First-principles data

Ba₃SnTi₂O₉ in P4/mmm
functional: LAK
remark: doubtful: it includes the strain energy of another functional's geometry
energy of formation: -3.12 eV/atom

zinc-blende cadmium(II) telluride
functional: DFT-PBE
lattice constant a: 6.619 Å
density: 5.496 g/cm³
mean distance to the nearest neighbour: 2.866 Å
measured: a = 6.48 Å (zincblende, 300 K), density = 5.9 g/cm³ (298 K)